DFT results

TASK predicts that carbon substituted for silicon near the interface of SiO₂ with the (11̄00) face of 4H-SiC (site with 1 C and 3 O neighbors in amorphous SiO₂, 0.3 Å away from interface 1) (remark: one site in one model; includes a wider rearrangement of the stack; involves a charge that breaks a bond of the interface's own; the same calculation in HSE06 missed its lab check) has a spacing of the (q/q−1) and (q+1/q) charge transition levels, U_eff = ε(q/q−1) − ε(q+1/q), at q = -1 of -1.20 eV.